amorphous Ga-Zn oxide (Ga:Zn = 2:1), O atom (bonded to 3 Ga; to 4 Ga without the defect; 1.96 Å from the defect) at interstitial H (charge -1; as a hydroxyl; nearest metals Zn at 2.2 Å, Zn at 2.5 Å, Ga at 2.5 Å, Ga at 2.7 Å and Ga at 2.7 Å) by r²SCAN (remark: not checked against measurements; a learned potential made the glass; the structure isn't a minimum in HSE06; metals trap two of the electrons; includes a lasting rearrangement of the glass; without the cell's charged background, about 0.2 eV higher per unit of positive charge; with the core hole its sign may differ) => initial-state O 1s binding-energy shift (relative to its element's mean in the defect-free film) -0.63 eV, initial-state O 1s binding-energy shift (relative to the same atom without the defect) -0.28 eV
In-Ga-O in the amorphous phase (In:Ga at. ratio 1:1), O atom (neighbours Ga at 1.87 Å (which has 4 O), Ga at 1.97 Å (4 O), In at 2.29 Å (5 O), In at 2.54 Å (6 O); 3.96 Å from the defect) at an O vacancy holding one H (charge 0; as H on metal; the missing O was bonded to 3 In and 1 Ga; nearest metals Ga at 1.7 Å, In at 2.2 Å, In at 2.7 Å, In at 2.8 Å and Ga at 3.5 Å) by LAK on r2SCAN geometries (remark: not checked against measurements; a learned potential made the glass; this form is never the stable one in HSE06) => isotropic ¹⁷O hyperfine coupling -78.0 MHz, principal ¹⁷O hyperfine value (smallest in size) -65.0 MHz, principal ¹⁷O hyperfine value (middle in size) -65.0 MHz, principal ¹⁷O hyperfine value (largest in size) -103 MHz